Crystal & Symmetry & Theory & m_h* (harmonic average over directions) [mₑ] \\
\hline
ZnCS3 & R-3c & r²SCAN & 0.781 \\